First-principles data

We ran r2SCAN on HSE06 geometries on the Nb–Y complex (Nb<sub>Hf</sub>–Y<sub>Hf</sub>) in baddeleyite-type HfO<sub>2</sub> (charge +1, spin 1/2, about C1 symmetry, nucleus: O with 3 Hf at 2.06 to 2.17 Å, 2.62 Å from the atom with the most spin) and found that its ¹⁷O NQCC is -1.71 MHz and its net unpaired spin inside the atomic Voronoi polyhedron is 0.114 electrons. When the Ca–Ti complex (Ca<sub>Zr</sub>–Ti<sub>Zr</sub>) in m-ZrO<sub>2</sub> (charge -1, spin 1/2, about C1 symmetry, nucleus: O with 3 Zr at 2.06 to 2.15 Å, 2.74 Å from the atom with the most spin) is calculated with r2SCAN on HSE06 geometries (remark: this charge is never the stable one), the ¹⁷O NQCC is -0.43 MHz and the net unpaired spin inside the atomic Voronoi polyhedron is 0.025 electrons.